DFT results

r2SCAN run on interstitial O at the coincidence interface of B20 CoSi(001) with Ta-terminated WC-type TaN(0001), interfacial solute density of one atom per 1.54 nm², 8:21 surface cells in coincidence at 0°, TaN side strained by -0.5% and -1.5% (remark: not checked against measurements; an idealized interface, with no sites tried inside the TaN; may not be fully relaxed; the host has moments that may be an artifact; the interface was relaxed in a higher electronic state; the conductor would break within itself first) finished: surface segregation energy of an interstitial solute from bulk CoSi onto the TaN fracture surface (< 0 when bound) = -6.74 eV
r2SCAN run on interstitial H at the coincidence interface of B20 CoSi(001) with bcc Ta(110), one solute atom per 1.15 nm², matched at 6:15 surface cells, rotated by 1°, Ta strained by 2.7% and -3.2% (remark: not checked against measurements; an idealized interface, with no sites tried inside the Ta; the host has moments that may be an artifact; the interface was relaxed in a higher electronic state; the conductor would break within itself first) finished: energy to move a solute from an interstitial site in bulk CoSi to the CoSi fracture surface (negative if bound) = -1.29 eV